Crystal; Case; Theory; Remark; Result
P-4m2 InGaAs2(100) [zincblende (110)] on I-42d CdSnAs2(110); -; r²SCAN+rVV10 with dielectric-dependent hybrid r²SCAN band edges; not checked against measurements; "valence band lineup (InGaAs2 measured from CdSnAs2) -0.02 eV; conduction band lineup (InGaAs2 measured from CdSnAs2) 0.38 eV"
TiAl (101) on a WO3 (010) substrate; -; r²SCAN+rVV10 with HSE06 band edges; -; electron injection barrier -0.12 eV
crystalline TaZr/amorphous ZrO2, with 4.5 O/nm² at the interface; -; r2SCAN meta-GGA; a learned potential made the glass; "work function of the separated electrode 3.739 eV; work of separation with slabs frozen at the interface geometry 3.828 J/m²"
PbTi3O7 (001)/WS2 (0001) heterointerface; -; r²SCAN+rVV10 with HSE06 band edges; -; "valence band lineup (PbTi3O7 measured from WS2) -0.85 eV; conduction band lineup (PbTi3O7 measured from WS2) 0.93 eV"
hexagonal BN (0001) grown on Ga4GeO8 (20-1); -; r²SCAN+rVV10; -; "work of separation (WoS) 0.21 J/m²; closest atomic contact across the interface 2.74 Å; dipole potential step across the interface -0.07 eV"
VP/AlGaN2 (000-1) metal-semiconductor junction; -; r²SCAN with HSE06 band edges; this method failed its lab check; "electron injection barrier 1.69 eV; hole injection barrier 2.50 eV"
VAu2/GaN (000-1) metal-semiconductor junction; -; r2SCAN meta-GGA; -; interfacial energy per unit area (γ_int) 1.34 J/m²
amorphous Hf0.9Ti0.1O2 gate dielectric on 1L-MoS2; -; r2SCAN meta-GGA; "a learned potential made the glass; this method failed its lab check"; "density ρ of the insulating film 8.658 g/cm³; optical permittivity of the dielectric 4.245"
RhIn/AlP (001) metal-semiconductor junction; -; r²SCAN with HSE06 band edges; this method failed its lab check; "electron injection barrier 0.87 eV; hole injection barrier 1.39 eV"
GaSb (100)/CaS (100) heterointerface; -; r²SCAN+rVV10 with HSE06 band edges; -; "valence band lineup (GaSb measured from CaS) 2.31 eV; conduction band lineup (GaSb measured from CaS) -0.47 eV"
Ge (100)/Bi2TeO5 (100) heterointerface; -; r²SCAN+rVV10 with HSE06 band edges; -; "valence band lineup (Ge measured from Bi2TeO5) 3.15 eV; conduction band lineup (Ge measured from Bi2TeO5) 0.73 eV"
monolayer MoS2 on TaS2; -; r²SCAN+rVV10; -; "unrelaxed interfacial cleavage energy 0.301 J/m²; interlayer distance 3.308 Å; work function Φ of the contact 6.140 eV; change in E_vac after adding the 2D layer -0.191 eV"
GeSe (001) grown on KLaO2 (10-14); -; r²SCAN+rVV10; -; "work of separation (WoS) 0.68 J/m²; closest atomic contact across the interface 1.85 Å; dipole potential step across the interface 2.57 eV"
P-4m2 Si3Ge(110) [diamond structure (100)] on I-42m Cu2HgGeS4(001); -; r²SCAN+rVV10; -; "work of separation (WoS) 1.57 J/m²; closest atomic contact across the interface 2.15 Å; dipole potential step across the interface 0.01 eV"
GaSb (110) grown on SnS (100); -; r²SCAN+rVV10; -; "work of separation (WoS) 0.32 J/m²; closest atomic contact across the interface 3.23 Å; dipole potential step across the interface 0.29 eV"
crystalline NiPt/amorphous HfO2, with 4.5 O/nm² at the interface; -; r2SCAN meta-GGA; a learned potential made the glass; "work function of the separated electrode 6.149 eV; work of separation with slabs frozen at the interface geometry 1.764 J/m²"
TaC (100) contact to ErAuSn (100); -; r²SCAN+rVV10 with HSE06 band edges; "this method failed a lab check: a barrier's change between two metals on one substrate; 4f levels left out"; "electron injection barrier 0.15 eV; hole injection barrier -0.13 eV"
Pm-3m TmAu(110) on Fm-3m Rh(111); -; r²SCAN+rVV10; -; "work of separation (WoS) 3.94 J/m²; closest atomic contact across the interface 2.48 Å; ΔΦ (TmAu relative to Rh) -1.57 eV"
AgAlS2 (110)/cubic ZnS (110) heterointerface; -; r²SCAN+rVV10; this method missed its lab check; "valence band lineup (AgAlS2 measured from ZnS) 0.33 eV; conduction band lineup (AgAlS2 measured from ZnS) 0.14 eV"
junction between Al0.5Ga0.5N and Al0.6875Ga0.3125N on a (0001) AlN substrate; -; HSE06 + SOC; this method failed a lab check: barrier for holes; valence band lineup (Al0.5Ga0.5N measured from Al0.6875Ga0.3125N) 0.148 eV
junction between GaP and GaAs0.25P0.75 on a (001) GaP substrate; -; HSE06 + SOC; -; "conduction band lineup (GaAs0.25P0.75 measured from GaP) -0.013 eV; valence band lineup (GaP measured from GaAs0.25P0.75) -0.218 eV; calculated band gap of GaP 2.218 eV; calculated band gap of GaAs0.25P0.75 1.987 eV"
La2O2Te (101) grown on MgTe (10-10); -; r²SCAN+rVV10; -; "work of separation (WoS) 0.73 J/m²; closest atomic contact across the interface 1.95 Å; dipole potential step across the interface -3.08 eV"
Ag2SiS3 (001) grown on TlSbTe2 (10-14); -; r²SCAN+rVV10; -; "work of separation (WoS) 0.57 J/m²; closest atomic contact across the interface 2.76 Å; dipole potential step across the interface 0.77 eV"
ZrH/3C-SiC (110) metal-semiconductor junction; -; r²SCAN with HSE06 band edges; this method failed its lab check; "electron injection barrier 0.66 eV; hole injection barrier 1.56 eV"
amorphous AlNbO4 gate dielectric on InAs; -; dielectric-dependent PBE0; "a learned potential made the glass; this method failed its lab check"; calculated insulator bandgap E_g 5.868 eV
interstitial Cl at the Al(001)/Si(001) interface; sheet concentration of 1.69×10¹⁴ atoms/cm²; HSE06 hybrid DFT; "the contact is strongly strained; a lone dopant may differ; an idealized interface; the same calculation in r2SCAN failed its lab check"; E(impurity in Al) − E(impurity in Si) -1.32 eV
Co2FeAl (100) grown on Sb (01-15); -; r²SCAN+rVV10; -; "work of separation (WoS) 2.21 J/m²; closest atomic contact across the interface 2.45 Å; ΔΦ (Co2FeAl relative to Sb) 0.04 eV"
amorphous Ta0.9Ca0.1O2.35 gate dielectric on SiGe3; -; dielectric-dependent PBE0; "a learned potential made the glass; this method failed its lab check"; calculated insulator bandgap E_g 5.727 eV
Cr2AlC (0001) grown on Zr2InN (0001); -; r²SCAN+rVV10; -; "work of separation (WoS) 4.91 J/m²; closest atomic contact across the interface 2.65 Å; ΔΦ (Cr2AlC relative to Zr2InN) 0.12 eV"
Rh (001) on a Bi2O3 (−101) substrate; -; r²SCAN+rVV10 with HSE06 band edges; -; electron injection barrier 1.65 eV
SrMg (110) grown on orthorhombic BaTiO3 (100); -; r²SCAN+rVV10; this method failed a lab check: work of separation; work of separation (WoS) 2.13 J/m²
TaNi2/ZnO (000-1) metal-semiconductor junction; -; r2SCAN meta-GGA; -; interfacial energy per unit area (γ_int) -0.69 J/m²